First-principles data

LDA gives LaLuTa2O8 (C2, no. 5) a directionally averaged hole effective mass (harmonic mean) of 2.014 m₀.

r²SCAN gives Ba2TiSnO6 (P4/mmm, no. 123) (remark: doubtful) a directionally averaged hole effective mass (harmonic mean) of 1.163 m₀.